Zr4NiP (101) in P4/mcc, 4.1 Å slab | DFT (r2SCAN) | mean NN distance 2.606 Å | geometric slab thickness excluding atomic radii 2.622 Å | shortest interatomic distance 2.403 Å
Ba2SrMgO in P4/mmm, Ca substituting for Ba, 1 in 12 | MS-PBEl | mean density of states in a window of roughly ±0.4 eV centred on E_F 0.731 states/eV per atom
ordered KO3I0.5Br0.5 in R3m | SevenNet-0 (machine-learned potential) | formation energy -0.87 eV/atom
LaPdZn in Pnma | HSEsol | mean atomic volume 21.1 Å3/atom
GdPd2O4 in I41/a, neutral B interstitial, 28-atom cell | HISS | total magnetic moment per cell 29 μ_B | largest local spin magnetic moment μ_spin 6.931 μ_B
Ag3AsSe4 in Pmn21 | PET-OMat-S (machine-learned potential) | mean atomic volume 26.7 Å3/atom
KLaGeS4 in P21, Ge_{S}^× (site 4 of 4), 28-atom supercell, elemental reference states | PET-OMat-S (machine-learned potential) | formation energy 3.54 eV
HfWC in P31m, Nb_{W}, with 11.1% niobium | BEEF-vdW | mean density of states in a window of roughly ±0.4 eV centred on E_F 0.503 states/eV per atom
MgY2ScC in P4/mmm, Cd_{Sc}, 1 out of 6 | hybrid DFT (HSE06) | substitutional energy 1.11 eV
CrB-type MnB (001), 8.8 Å slab | r2SCAN+rVV10 | net spin moment 1.14 Bohr magnetons per atom
Cs2TlMnCl6, (110)-oriented film, thickness ≈ 8 Å, indices referred to the ordered cell, F substituted for the outermost Cl | DFT (PBEsol) | mean NN distance 2.451 Å | thickness t measured between outermost atomic centres 5.145 Å | distance from a substituent to the closest unsubstituted atom of the slab 1.807 Å
SrSiO3 in Pm-3m, Ce_{Sr}, 1 out of 8 | hybrid DFT (HSE06) (remark: doubtful) | theoretical largest energy gap near the Fermi level 2.432 eV | total magnetic moment per cell 1 μ_B | largest local spin magnetic moment μ_spin 0.956 μ_B
Sc4Pd2AgIn in R-3m, Sc_{In}^×, 32-atom simulation cell | OFR2 (remark: doubtful: the average over energy may be far from the value at the Fermi level itself, and can even change the other way) | mean density of states in a window of roughly ±0.4 eV centred on E_F 0.860 states/eV per atom
Rb2AgNbS4 (010) in Fddd, 13.5 Å slab | HISS+SOC | theoretical minimum direct band gap 3.022 eV
Mg4In2N in I41/amd | DFT (r2SCAN) | a-axis lattice constant 4.383 Å | c 26.47 Å
Pt6CuIn in P4/mmm, v_{Pt}^× (next to 4 Cu and 8 Pt), 32-atom simulation cell | DFT (r2SCAN) (remark: doubtful: the average over energy may be far from the value at the Fermi level itself, and can even change the other way) | mean density of states in a window of roughly ±0.4 eV centred on E_F 0.785 states/eV per atom